CdZnSeTe [P3m1]
functional: SevenNet-l3i5 (machine-learned potential)
lowest zone-center optical phonon frequency (negative if imaginary): 38.46 1/cm

zirconium platinum selenide (ZrPtSe$_{4}$) [P2/m], shear strain of +3.38% between the [001] and [010] directions
functional: PBE+D3(BJ)
lowest zone-center optical phonon frequency (negative if imaginary): -113.7 1/cm

ordered Mg$_{0.5}$Zn$_{0.5}$O [R$\bar{3}$m], biaxial ε$_{∥}$ = -0.75%, (0001) plane
functional: GGA-PBE
lowest zone-center optical phonon frequency (negative if imaginary): 152.9 1/cm

aluminum carbide (AlC) [P6$_{3}$/mmc]
functional: vdW-DF2
lowest zone-center optical phonon frequency (negative if imaginary): 121.5 1/cm